[r2SCAN meta-GGA] MgAg5Al2 (space group I4/mmm): mean Bader charge on magnesium atoms = 1.59 e, mean Bader charge on silver atoms = -0.70 e, mean Bader charge on aluminum atoms = 0.97 e
[r2SCAN meta-GGA] Ga4 Mg4 Sr3 (space group Immm, No. 71): average atomic basin volume of strontium from Bader analysis = 21.7 Å^3, average atomic basin volume of magnesium from Bader analysis = 11.8 Å^3, average atomic basin volume of gallium from Bader analysis = 44.9 Å^3
[r2SCAN meta-GGA] Ag2 Cu7 (space group I4/mmm, No. 139): real part of the dielectric function at 633 nm = -12, ε_2 at 633 nm = 7.0
[r2SCAN meta-GGA] Al2 Ga9 Sr3 (space group Immm, No. 71): unscreened plasma energy of the conduction electrons = 5.04 eV, smallest principal Drude plasma energy ħω_p = 4.64 eV, lowest plasmon frequency = 13.09 eV, localized surface plasmon resonance quality factor −ε_1/ε_2 at 633 nm = 0.10, solar absorptivity of the opaque material = 33 %, visible light transmittance of a 10 nm film = 14 %
[r²SCAN+rVV10] calcium hydride iodide (CaHI) (space group P4/nmm, No. 129): hydrostatic pressure coefficient of the energy gap = -179 meV/GPa, calculated ∂E_g/∂(ln V) = 3.76 eV, calculated dE_g^dir/d ln V = 3.57 eV, bulk modulus of elasticity = 21.0 GPa
[r²SCAN+rVV10] C14H10Cl2N2O (space group P-1): average atomic basin volume of carbon from Bader analysis = 10.0 Å^3, average atomic basin volume of hydrogen from Bader analysis = 5.9 Å^3, average atomic basin volume of oxygen from Bader analysis = 18.2 Å^3, average atomic basin volume of nitrogen from Bader analysis = 16.4 Å^3, average atomic basin volume of chlorine from Bader analysis = 30.4 Å^3
[r2SCAN meta-GGA] Ru3 Ta2 V1 (space group Cmmm, No. 65): mean Bader charge on tantalum atoms = 1.14 e, mean Bader charge on vanadium atoms = 1.16 e, mean Bader charge on ruthenium atoms = -1.15 e
[r²SCAN with spin–orbit coupling] As1 H1 Hg1 Si1 (space group P3m1, No. 156): r²SCAN bandgap including SOC = 1.70 eV
[r2SCAN meta-GGA] Ce3 Na4 Pm1 S8 (space group R-3m, No. 166): ΔE_f = -2.09 eV atom⁻¹
[r2SCAN meta-GGA] ScNiGa2 (space group Cmcm): average atomic basin volume of scandium from Bader analysis = 11.2 Å^3, average atomic basin volume of nickel from Bader analysis = 15.8 Å^3, average atomic basin volume of gallium from Bader analysis = 17.1 Å^3
[r2SCAN meta-GGA] La2RhAuGa (space group P21/m): cell volume per atom = 24.1 Å^3/atom
[r2SCAN meta-GGA] Hf2 Ni1 Pt5 (space group Pbam, No. 55): shortest Hf–Pt bond length = 2.73 angstrom, shortest Ni–Pt bond length = 2.76 angstrom